Simulation summary

amorphous InGaZnO₄ with a low mass density of 4.75 g cm⁻³, Zn atom (bonded to 4 O; 2.40 Å from the defect) at interstitial H (charge -1; as a hydroxyl; nearest metals Zn at 2.4 Å, Zn at 2.4 Å, Zn at 2.5 Å, Zn at 2.5 Å and Ga at 2.6 Å); HSE06 on r2SCAN geometries (remark: such values missed their lab check; a learned potential made the glass; it may ionize in a larger cell; metals trap two of the electrons, and in HSE06 such forms are almost never as stable as charge +1); quadrupole coupling C_Q of ⁶⁷Zn: 39.2 MHz